Calculated properties

At the optB88-vdW level, HfNi2Al5 (I4/mmm) (ε_biax = -4.5% in the (001) plane) shows a calculated electronic band gap of 0.00 eV.
According to PET-OMat-S (machine-learned potential), YAu2Sn2 (P4/nmm) (remark: without LO-TO splitting) has a maximum zone-center phonon frequency (no LO-TO splitting) of 199 cm^-1.
According to HISS, MnFeRhGe (F-43m) (ε_biax = -0.8% in the (111) plane) (remark: doubtful: the run may have ended in a false, metastable or unconverged electronic or spin state) has a magnetic moment of 1.38 Bohr magnetons per atom.
At the PBEsol level, Pb5SnS3Te3 (P3m1) (uniaxial strain ε = -1.2% along [0001]) shows a strain-induced change in total energy of 0.638 meV/atom and a σ (uniaxial, tension positive) of -0.537 GPa.
According to PBEsol, Ta2HfSiC4 (P3m1) has a bulk modulus of 183 GPa.
According to PET-MAD-S 1.6 (machine-learned potential), K2PdF6 (Fm-3m) has a bulk modulus of 24 GPa.
At the r²SCAN level, Ac2HfN2S2 (I4/mmm) (+3% uniaxial strain along [001], other dimensions held) (remark: doubtful) shows a harmonic mean of the directional hole effective masses of 0.385 m0.
At the OFR2 level, InGa5AsSb5 (P3m1) shows an average volume per atom of 28.2 A^3/atom.
At the LDA level, Hf2VTiO8 (C222) shows a DOS within ~0.4 eV of E_F of 0.292 states/eV per atom, a spin polarisation in the vicinity of the Fermi level of 87.13 % and a maximum local spin moment of 0.874 Bohr magnetons.
According to PBEsol, Ag3BrI2 (Imm2) has a formation energy of -0.36 eV atom⁻¹.
At the PBEsol level, Li3VO4 (C2/m) shows a bulk modulus of 111 GPa.
At the PBEsol+DMFT level, CsCl-type NiHf shows a largest screened d-shell local moment in the paramagnetic phase of 0.077 Bohr magnetons, a maximum equal-time d-shell moment of 1.056 Bohr magnetons and a quasiparticle mass enhancement of 1.158.
According to r²SCAN, TaMn3Pd12 (P4/mmm) has a formation energy of -0.43 eV atom⁻¹.
According to r²SCAN, C11b HfPd2 has an elastic stiffness constant C13 of 131.4 GPa, an elastic stiffness constant C33 of 259.1 GPa, an elastic stiffness constant C44 of 65.79 GPa and a polycrystalline Poisson's ratio ν (Hill average) of 0.373.
According to PET-OMAD-S (machine-learned potential), InTaO4 (Cmcm) (-2.4% biaxial strain in the (001) plane) has a strain-induced change in total energy of 8.478 meV/atom and an average in-plane normal stress (+ tensile, − compressive) of -3.808 GPa.
According to r2SCAN+rVV10, ZrSPo (Pnma) (+3% uniaxial strain along [100]) has an average volume per atom of 29.0 A^3/atom.
At the OFR2 level, Cu3AgPb2Te6 (P1) shows a DOS within ~0.4 eV of E_F of 0.541 states/eV per atom.
At the PBEsol level, Fr2TiH6 (P-3m1) (with the lattice vectors of Fr2HfH6) shows a bulk modulus of 11 GPa.
At the AM05 level, LaCuSe2 (P6_3/mmc) shows a calculated min. direct gap of 2.078 eV.
According to DD-PBE0, CaMgPH (R-3m) ((0001) plane strained biaxially by +2%, remaining dimensions unchanged) has a calculated min. direct gap of 3.201 eV.
According to SevenNet-l3i5 (machine-learned potential), Li9BiSb2 (Immm) (-1.5% biaxial strain in the (001) plane) has a strain-induced change in total energy of 1.994 meV/atom and an average in-plane normal stress (+ tensile, − compressive) of -1.213 GPa.
According to HSE06, LaZrCo2Ge2 (P-3m1) has a DOS within ~0.2 eV of E_F of 0.349 states/eV per atom.
According to r²SCAN, Pb5Hf3Ti2O15 (R3m) (at a pressure of 15 GPa) has an average volume per atom of 12.4 A^3/atom.
According to r²SCAN, Ba3SSe2 (Immm) (applied [001]–[100] shear of +4.5%) has a calculated electronic band gap of 2.34 eV.